Calculated properties

ruthenium diffusion along the Σ=5 (001) twist boundary of face-centred cubic Ir was studied in PBEsol (remark: the same calculation in r2SCAN missed its lab check; not relaxed in its magnetic state), where its activation energy in the easiest direction minus the bulk's equals -1.92 eV and its activation energy in the easiest direction minus the bulk's, plus the segregation energy equals -1.97 eV.
Within PBEsol, interphase-boundary diffusion of F along coincidence-matched Rh(111)/N-terminated WC-prototype TaN(0001) (coincidence-site match of 16:13 surface cells, θ = 13.9°, TaN strain 1.5%, 1.5%) (remark: the same calculation in r2SCAN missed its lab check; an idealized interface; some host atoms leave their sites in the lowest form; the defect probably lies lower away from the interface) is found to have an activation energy in the easiest direction minus the bulk's of 0.05 eV and an activation energy in the easiest direction minus the bulk's, plus the segregation energy of -1.76 eV.
Ti diffusion within the Σ5 symmetric tilt grain boundary with (310) boundary plane and [001] tilt axis in fcc Al was studied in RPBE (remark: the same calculation in r2SCAN missed its lab check; may depend on the cell's width), where its activation energy in the easiest direction minus the bulk's equals -0.76 eV and its activation energy in the easiest direction minus the bulk's, plus the segregation energy equals -0.82 eV.
W diffusion along the Σ19 (116)[1-10] symmetric tilt grain boundary in bcc Mo was studied in r2SCAN (remark: this method missed its lab check; may depend on the cell's width), where its activation energy in the easiest direction minus the bulk's equals -3.17 eV and its activation energy in the easiest direction minus the bulk's, plus the segregation energy equals -3.16 eV.
Within PBEsol, Si hopping along the Al/TiN coincidence interface (Al(111) ∥ TiN(111), Ti-terminated) (coincidence-site match of 13:12 surface cells, θ = 16.1°, TiN strain -1.7%, -1.7%) (remark: the same calculation in r2SCAN missed its lab check; an idealized interface; may depend on the cell's width) is found to have an activation energy in the easiest direction minus the bulk's of 0.17 eV and an activation energy in the easiest direction minus the bulk's, plus the segregation energy of -0.32 eV.